When Cu self-diffusion along the Σ11 (113)[1-10] symmetric tilt grain boundary in fcc Cu is calculated with DFT (PBEsol) (remark: the same calculation in r2SCAN missed its lab check), the migration activation energy of Cu monovacancies along [1-10] is 0.27 eV, the migration activation energy of Cu monovacancies along [33-2] is 0.74 eV, the Cu self-interstitial migration energy along [1-10] is 0.56 eV and the Cu self-interstitial migration energy along [33-2] is 0.56 eV.